Simulation summary

the Al-N bond-breaking step in wet etching by aqueous OH⁻ (with AlN in alkali modeled as the [Al(OH)3-NH2]⁻ cluster) (microsolvated by 3 additional H2O, c(etchant) = 1 mol/L, bond hydrolysis) was studied in LC-ωPBE-D3(BJ)/SMD//B3LYP-D4 (remark: this method missed its lab check; continuum solvation is poor at so high a charge; the metal has fewer neighbors than in many solids, so may react far more easily than its film; the metal may hold too few waters; ωB97M-V's barriers on metals are below measured ones), where its Gibbs energy of activation at 25 °C taken as the largest increase from the reactants or any preceding minimum equals 9.0 kJ mol⁻¹ and its log10 of the Eyring rate constant per bond (s⁻¹) at 25 °C and 1 M etchant equals 11.2.
Within PBE0-D3(BJ)/SMD//B3LYP-D4, Si–N bond cleavage in Si(OH)3-N(SiH3)2 (silicon nitride cluster model) via acid hydrolysis with aqueous H3O⁺ (3 additional explicit water molecules, 1 M etchant, associative mechanism) (remark: this method missed its lab check; ωB97M-V's Si-N barriers are far below those from measured etch rates) is found to have a Gibbs energy of activation at 25 °C taken as the largest increase from the reactants or any preceding minimum of 74.0 kJ mol⁻¹ and a log10 of the Eyring rate constant per bond (s⁻¹) at 25 °C and 1 M etchant of -0.2.
the aqueous-phase reaction in which peroxyacetic acid oxidizes the Ge-Ge bond of the germanium model cluster Ge(GeH3)3-GeH3 (etchant conc. 1 M, single-step oxidation, 3 added explicit H₂O) was studied in ωB97M-V/C-PCM//B3LYP-D4 (remark: this method missed its lab check; B3LYP-D4 and ωB97M-V disagree, so the saddle may be misplaced; probably too high, as this functional overestimates saddles with a long O-O bond; ωB97M-V's barriers for Ge and SiGe are far above those from measured etch rates), where its Gibbs energy of activation at 25 °C taken as the largest increase from the reactants or any preceding minimum equals 173.4 kJ mol⁻¹ and its log10 of the Eyring rate constant per bond (s⁻¹) at 25 °C and 1 M etchant equals -17.6.
the aqueous cleavage of the B-N bond of B(OH)2-NHB(NH2)2 (a cluster model of boron nitride) by F⁻ (3 additional explicit water molecules, 1 M etchant, associative mechanism) was studied in PBE0-D3(BJ)/SMD//B3LYP-D4 (remark: this method missed its lab check), where its Gibbs energy of activation at 25 °C taken as the largest increase from the reactants or any preceding minimum equals 72.5 kJ mol⁻¹ and its log10 of the Eyring rate constant per bond (s⁻¹) at 25 °C and 1 M etchant equals 0.1.
neutral Si–N hydrolysis of Si(NH2)3-NHSiF3 (Si3N4 cluster model) in water (extra explicit H2O: 3, medium: pure water, path: associative, not the lowest found) was studied in ωB97M-V/C-PCM//B3LYP-D4 (remark: this method missed its lab check; ωB97M-V's Si-N barriers are far below those from measured etch rates), where its Gibbs energy of activation at 25 °C taken as the largest increase from the reactants or any preceding minimum equals 90.1 kJ mol⁻¹.
the aqueous cleavage of the Ge-F bond of [GeF4-F]⁻ by acid hydrolysis with H3O⁺ (3 further explicit waters, etchant at 1 mol/L, associative path) was studied in ωB97M-V/C-PCM//B3LYP-D4 (remark: this method missed its lab check), where its Gibbs energy of activation at 25 °C taken as the largest increase from the reactants or any preceding minimum equals 58.2 kJ mol⁻¹ and its log10 of the Eyring rate constant per bond (s⁻¹) at 25 °C and 1 M etchant equals 2.6.
Within ωB97M-V/SMD//B3LYP-D4, the aqueous cleavage of the Si-O bond of Si(OH)3-OCH3 (a cluster model of deposited SiO2) by water (extra explicit H2O: 3, medium: pure water, mechanism: associative) (remark: this method missed its lab check) is found to have a Gibbs energy of activation at 25 °C taken as the largest increase from the reactants or any preceding minimum of 88.8 kJ mol⁻¹ and a log10 of the pseudo-first-order Eyring rate constant per bond in s⁻¹ at 25 °C in pure water of -2.8.
Within r2SCAN-D4/SMD//B3LYP-D4, the aqueous cleavage of the Zn-O bond of Zn(OH)(H2O)2-OIn(OH)2(H2O) (a cluster model of an oxide of In, Ga, Zn or Sn, such as IGZO or ITO) by OH⁻ (3 further explicit waters, etchant at 1 mol/L, hydrolysis) (remark: this method missed its lab check; the metal has fewer neighbors than in many solids, so may react far more easily than its film; the metal may hold too few waters; ωB97M-V's barriers on metals are below measured ones; forms with a further bridge, which can be much lower, were left out) is found to have a Gibbs energy of activation at 25 °C taken as the largest increase from the reactants or any preceding minimum of 50.6 kJ mol⁻¹ and a log10 of the Eyring rate constant per bond (s⁻¹) at 25 °C and 1 M etchant of 3.9.
aqueous H2O2 oxidation of the Ge-Si bond in a Ge(OSiH3)(SiH3)2-SiH3 cluster representing SiGe with a native oxide layer (3 additional explicit water molecules, 1 M etchant, stepwise oxidation, alternative to the lowest pathway found) was studied in PBE0-D3(BJ)/SMD//B3LYP-D4 (remark: this method missed its lab check; ωB97M-V's barriers for Ge and SiGe are far above those from measured etch rates), where its Gibbs energy of activation at 25 °C taken as the largest increase from the reactants or any preceding minimum equals 95.2 kJ mol⁻¹.
the oxidation of the Si-Si bond in the SiGe cluster model SiH(GeH3)(SiH3)-SiH3 by aqueous H2O2 (multistep oxidation in 1 M etchant with 3 extra explicit solvent waters) was studied in r2SCAN-D4/SMD//B3LYP-D4 (remark: this method missed its lab check), where its Gibbs energy of activation at 25 °C taken as the largest increase from the reactants or any preceding minimum equals 89.1 kJ mol⁻¹ and its log10 of the Eyring rate constant per bond (s⁻¹) at 25 °C and 1 M etchant equals -2.8.
the aqueous cleavage of the Si-O bond of SiF3-OSiH3 (a cluster model of SiO2) by water (helped by NH4⁺) (3 additional explicit water molecules, 1 M etchant, associative mechanism) was studied in LC-ωPBE-D3(BJ)/SMD//B3LYP-D4 (remark: this method missed its lab check), where its Gibbs energy of activation at 25 °C taken as the largest increase from the reactants or any preceding minimum equals 46.8 kJ mol⁻¹ and its log10 of the Eyring rate constant per bond (s⁻¹) at 25 °C and 1 M etchant equals 4.6.
Within PBE0-D3(BJ)/SMD//B3LYP-D4, Si–Si bond cleavage by aqueous OH⁻ at the (100)-like SiH2-Si edge site of the H-terminated Si10 cage cluster (with 3 extra explicit water molecules and 1 M etchant, via a direct route with no adduct, other than the lowest route identified) (remark: this method missed its lab check) is found to have a Gibbs energy of activation at 25 °C taken as the largest increase from the reactants or any preceding minimum of 66.4 kJ mol⁻¹.
aqueous Si–N bond cleavage in SiF3-N(SiH3)2 (Si3N4 cluster model) by H2O with the assistance of HF (3 additional explicit water molecules, 1 M etchant, associative pathway, not the lowest path found) was studied in ωB97M-V/C-PCM//B3LYP-D4 (remark: this method missed its lab check; a structure keeps a stray imaginary mode; ωB97M-V's Si-N barriers are far below those from measured etch rates), where its Gibbs energy of activation at 25 °C taken as the largest increase from the reactants or any preceding minimum equals 69.9 kJ mol⁻¹.
Within ωB97M-V/C-PCM//B3LYP-D4, the reaction SiH2(OH)-SiH2OH + F⁻ (Si-Si cleavage, aqueous, Si cluster model) (3 additional explicit water molecules, 1 M etchant, associative mechanism) (remark: this method missed its lab check) is found to have a Gibbs energy of activation at 25 °C taken as the largest increase from the reactants or any preceding minimum of 52.1 kJ mol⁻¹ and a log10 of the Eyring rate constant per bond (s⁻¹) at 25 °C and 1 M etchant of 3.7.
the aqueous cleavage of the Si-H bond of Si(OH)2F-H by HF (3 further explicit waters, etchant at 1 mol/L, associative path) was studied in ωB97M-V/C-PCM//B3LYP-D4 (remark: this method missed its lab check), where its Gibbs energy of activation at 25 °C taken as the largest increase from the reactants or any preceding minimum equals 75.7 kJ mol⁻¹ and its log10 of the Eyring rate constant per bond (s⁻¹) at 25 °C and 1 M etchant equals -0.5.
Within ωB97M-V/SMD//B3LYP-D4, Si–O bond scission by HF(aq) at SiF2-O in the SiF2O(SiH2O) ring model of strained SiO2 (3 additional explicit water molecules, 1 M etchant, associative pathway, not the lowest path found) (remark: this method missed its lab check; rough, as a constrained structure stands in for a saddle) is found to have a Gibbs energy of activation at 25 °C taken as the largest increase from the reactants or any preceding minimum of 34.5 kJ mol⁻¹.